| Compound | Symmetry | Case | Functional | Remark | Result |
|---|---|---|---|---|---|
| Y,Ti-codoped polar orthorhombic (Pca2_1) Hf0.5Zr0.5O2 with Y on 12.5% and Ti on 6.25% of the cation sites and compensating vacancies on 3.12% of the O sites | - | zero stress, one Hf13Zr13Y4Ti2O62 SQS supercell, best unconstrained minimum-energy path found for switching 32 f.u. | PBEsol | not checked against measurements | energy barrier for polarization reversal 53.3 meV per formula unit |
| the (32-52) twin boundary in hcp Ru | - | - | LAK + Landauer transport | the same calculation in r2SCAN missed its lab check | AR 0.740 fΩ m²; average reflection probability R 53.3 %; Landauer G/A 0.7201 ×10¹⁵ S/m² |
| amorphous In-Ga mixed oxide with a molar In-to-Ga ratio of 3:1 | - | In atom (bonded to 5 O and 1 H; to 5 O without the defect; 2.01 Å from the defect) at an O vacancy holding one H (charge -1; as H on metal; the missing O was bonded to 3 In and 1 Ga; nearest metals In at 2.0 Å, Ga at 2.1 Å, In at 2.5 Å, In at 3.3 Å and In at 3.6 Å) | HSE06 on r2SCAN geometries | such values missed their lab check, which had only other elements; a learned potential made the glass; it may ionize in a larger cell; metals trap two of the electrons, and in HSE06 such forms are almost never as stable as charge +1; includes a lasting rearrangement of the glass | QCC C_Q for In-115 -223 MHz |
| two-atom system of uncharged Mg and Pb in free space | - | lowest electronic state found, unrestricted calculation | scalar-relativistic r2SCAN | - | excess of α over β electrons at an interatomic distance of 1.4 Å 2; excess of α over β electrons at an interatomic distance of 1.5 Å 2; excess of α over β electrons at an interatomic distance of 1.6 Å 2; excess of α over β electrons at an interatomic distance of 1.8 Å 2; excess of α over β electrons at an interatomic distance of 2 Å 2; excess of α over β electrons at an interatomic distance of 2.2 Å 2 |
| Si-H/NH-terminated β-Si3N4(0001) (6.0 and 6.0 nm⁻², respectively) | - | reaction Si-H* + HfCl4 → Si-HfCl3* + HCl, 1.50 nm² periodic slab, gas held at 10 Pa | transition-state theory on optB88-vdW//r2SCAN+rVV10 | r2SCAN+rVV10 missed its lab check on sticking probabilities; with estimated vibrations | base-10 logarithm of the per-site net rate in s⁻¹ at 150 °C, assuming no competing reactions -20.5; base-10 logarithm of the per-site net rate in s⁻¹ at 250 °C, assuming no competing reactions -16.8; base-10 logarithm of the per-site net rate in s⁻¹ at 350 °C, assuming no competing reactions -14.3; base-10 logarithm of the per-site net rate in s⁻¹ at 450 °C, assuming no competing reactions -12.4 |
| orthorhombic Hf0.5Zr0.5O2(100) on amorphous SiO2 | - | Hf atom (bonded to 6 O at 2.05 to 2.10 Å; 2.3 Å from the defect's centre; 4.2 Å into the orthorhombic Hf0.5Zr0.5O2 from the interface) at an O vacancy (charge +2; 3.0 Å into the orthorhombic Hf0.5Zr0.5O2 from the interface) in a stack | r2SCAN ΔSCF on HSE06 geometries | atoms' shifts narrowly missed their lab check; one small model of the interface; the alloy is an ordered stand-in; the frozen core made Hf's shifts 21% too large in test molecules | Hf 4f chemical shift relative to the same atom in the absence of the defect 0.44 eV |
| m-phase HfO2 (P21/c) containing scandium at 6.25% and niobium at 6.25% of all cations | - | unstressed, disorder represented by a single Hf28Sc2Nb2O64 quasirandom cell | r2SCAN+rVV10 | - | effective coordination number (ECN) of Sc 6.5; average bond length of Sc 2.143 Å; effective coordination number (ECN) of Hf 6.7; average bond length of Hf 2.124 Å; effective coordination number (ECN) of Nb 6.5; average bond length of Nb 2.043 Å |
| low quartz (SiO2) | - | Au interstitial defect, charge +2, spin 1/2, about C2 symmetry, nucleus: O with 2 Si at 1.57 to 1.64 Å, 4.17 Å from the atom with the most spin, mean of 2 alike | PBEsol on HSE06 geometries | - | isotropic ¹⁷O hyperfine constant A_iso -0.36 MHz; anisotropic ¹⁷O hyperfine coupling constant b (A∥ = a + 2b) -2.07 MHz; ¹⁷O C_Q -5.00 MHz; net unpaired spin inside the atomic Voronoi polyhedron 0.012 electrons |
| amorphous In-Ga-Zn oxide (In:Ga:Zn = 1:2:1) | - | Zn atom (neighbours O at 1.94, 2.05, 2.07, 2.09 and 2.13 Å; nearest metal Ga at 2.83 Å), defect-free, quenched sample 2 | HSE06 ΔSCF on r2SCAN geometries | not checked against measurements; a learned potential made the glass | ΔBE(Zn 2p) relative to the Zn mean in the defect-free film -0.14 eV |
| clean amorphous Al2O3 | - | Si atom (in SiH3; bonded to 3 H, and to O of the surface) of reacted SiH4 (split into SiH3 (on O) and H (on Al)), coverage 0.90 × 10¹⁴ cm⁻² | r2SCAN ΔSCF on r2SCAN+rVV10 geometries | not checked against measurements; one small patch, and a learned potential made the glass; other products may be lower | Si 2p3/2 binding energy shift relative to Si bonded to 4 H in gas-phase SiH4 0.26 eV; initial-state contribution to the Si 2p3/2 core-level shift relative to Si bonded to 4 H in gas-phase SiH4 1.26 eV; Si 2p3/2 final-state shift (screening part only) vs. Si bonded to 4 H in SiH4(g) -1.00 eV |
| amorphous In-Zn mixed oxide with a molar In-to-Zn ratio of 2:1 | - | O atom (neighbours In at 2.12 Å (which has 5 O), In at 2.16 Å (5 O), In at 2.20 Å (4 O), In at 2.30 Å (6 O); 2.41 Å from the defect) at an O vacancy (charge +1; the missing O was bonded to 3 In and 1 Zn; nearest metals In at 1.8 Å, In at 2.2 Å, Zn at 2.2 Å, In at 2.8 Å and In at 3.6 Å) | HSE06 on r2SCAN geometries | not checked against measurements; a learned potential made the glass; it may ionize in a larger cell; this form is never the stable one in HSE06 | contact hyperfine parameter for O-17 -71.6 MHz; principal ¹⁷O hyperfine coupling constant of smallest magnitude -62.5 MHz; ¹⁷O hyperfine coupling A_yy (intermediate-magnitude principal value) -62.7 MHz; ¹⁷O hyperfine principal value (largest in magnitude) -89.7 MHz |
| WSi2 | I4/mmm | Mg migration by the interstitial mechanism | RPBE on r2SCAN geometries | not checked against measurements; may not be converged with the cell's size | solution energy at the highest saddle point, relative to bulk Mg 8.89 eV |
| (100) HfF4 | - | reaction Hf(acac)2* + 2 F* → Hf vacancy + HfF2(acac)2(g) at a top Hf atom (originally bonded to 6 F), periodic surface cell, 1.52 nm² in area | r2SCAN+rVV10 | not checked against measurements; a state may be metastable | desorption energy of the volatile etch product 4.48 eV |
| clean W(110) | - | (cyclopentadienyl)tris(dimethylamido)hafnium adsorbed on a full inhibitor layer of bis(dimethylamino)dimethylsilane (bound by SiMe2(NMe2)2 → SiC4H12N* + C2H6N*; 1.3 per nm²), less one molecule per cell,, 1.48 nm² of surface per supercell | optB88-vdW//r2SCAN+rVV10 | not checked against measurements | molecular E_ads, negative for exothermic adsorption -1.78 eV |
| the reaction Al(N(CH3)2)3Cl* → Al(N(CH3)2)2Cl* + N(CH3)2* on Al-terminated γ-TiAl(110) | - | - | harmonic transition-state theory on r2SCAN+rVV10//rev-vdW-DF2 | the same calculation in rev-vdW-DF2 missed its lab check on barriers; the slab's lower magnetic state isn't used | log10(k_f/s⁻¹) at 200 °C 6.8; log10(k_f/s⁻¹) at 300 °C 7.9; log10(k_f/s⁻¹) at 400 °C 8.7; log10(k_rev/s⁻¹) at 300 °C, per site at unit coverages 2.1 |
| gas-phase reaction WCl4(OH)2 → WCl4(OH) + OH | - | - | ωB97M(2)//PBE0-D3(BJ) | not checked against measurements | BDE_298 294.1 kJ mol⁻¹ |
| clean Mo(110) | - | Mo(CO)6 adsorbed on a full inhibitor layer of 1,3-dimethylimidazol-2-ylidene (bound by IMe → C5H7N2* + ½ H2; 2.6 per nm²), 1.54 nm² of surface per supercell | transition-state theory on optB88-vdW//r2SCAN+rVV10 | not checked against measurements; the adsorbed precursor has a lower state, perhaps behind a barrier; with estimated vibrations | activation energy of non-dissociative desorption at 250 °C (Arrhenius) 0.57 eV; log10[k_des,mol (s⁻¹)] at 150 °C 9.6; log10[k_des,mol (s⁻¹)] at 250 °C 10.9; log10[k_des,mol (s⁻¹)] at 350 °C 11.8 |
| H⁻ formation from gaseous PH2(CF3) by electron-induced ion-pair dissociation, leaving a rearranged PH(CF3)⁺ fragment | - | - | ωB97M-V//ωB97X-D3(BJ) | not checked against measurements | reaction threshold energy from thermochemistry at 0 K 11.00 eV |
| Co 6-mer on clean Si(100) reconstructed p(2×2) with buckled dimers | - | most stable structure located, not reacted with the substrate | HSE06+D3(BJ)//r2SCAN+rVV10 | the same calculation in r2SCAN+rVV10 missed its lab check; an atom lies within the surface; a larger cell may hold a lower, longer shape; rests on an intact structure that is metastable against reacting with the surface; the program warned about an electronic state | binding energy per atom relative to isolated adatoms (positive = bound) 1.05 eV; average energy per atom needed to remove all atoms of the cluster from the surface to vacuum as free atoms 3.12 eV; energy to split into supported clusters of 4 and 2 atoms 0.87 eV |
| CH3/θ-CuAl2(001), Al-terminated surface | - | slab area 1.46 × 10⁻¹⁴ cm² per cell | r2SCAN+rVV10//rev-vdW-DF2 | not checked against measurements; at best metastable in rev-vdW-DF2; may be far too high, as forms that rebuild the surface were set aside | average adsorption energy per adsorbate at a coverage of 10.9 nm⁻² (negative if bound) -1.70 eV |
| amorphous InGaZnO4 of low density (4.75 g/cm³) | - | O vacancy (charge +1; the missing O was bonded to 1 In and 3 Zn; nearest metals In at 2.1 Å, Zn at 2.1 Å, Zn at 2.4 Å, Zn at 3.0 Å and Zn at 3.1 Å) | HSE06 | not checked against measurements; a learned potential made the glass; it may ionize in a larger cell | E_q − ½(E_(q−1) + E_(q+1)) (> 0: charge state q never stable) 0.66 eV |
| As1 Ga1 | F-43m, no. 216 | As primary knock-on atom (PKA), 144-atom simulation box at 0 K, one trajectory at recoil energy 17.2 eV, 4 bonded Ga neighbours, knock-on along [0.32 -0.48 1] at 26° to the direction towards one of them, Ga atom 2.2 Å forward along the recoil axis and 1.1 Å off it | HSE06 on r2SCAN geometries | not checked against measurements | maximum potential energy along the trajectory relative to the perfect crystal 14.61 eV |
| titanium-doped ZrO2, antipolar orthorhombic phase (Pbca), dopant concentration 6.25% of cation sites | - | coherent with the (111) plane of the polar phase at -2% biaxial strain, in its own most stable orientation, one SQS supercell (Zr30Ti2O64) | LDA | not checked against measurements | computed energy band gap (counting any defect levels) 3.11 eV |
| monoclinic HfO2 | P21/c, no. 14 | As-for-O substitution, oxygen site having 4 hafnium neighbours, mean distance 2.20 Å, excess of spin-up over spin-down worth 1 μB at charge +4 and 0 μB at charge +3 | DD-r2SCAN | it has rearranged away from the named sites; one charge is never the lowest (negative U); an unsure charge correction; such values missed their lab check | FWHM at 0 K of the luminescence from electron capture by a centre of charge +4 0.50 eV |